First-principles data

formula, space group, functional, result
Fe2AsP, Pmc21, DFT (r2SCAN), Bader partial charge averaged over Fe sites 0.44 e; Bader partial charge averaged over As sites -0.33 e; Bader partial charge averaged over P sites -0.55 e
Ga2Rh4FeMg, "P4/mmm, No. 123", DFT (r2SCAN), average interband dielectric loss factor ε″ over the 800–2500 nm band 25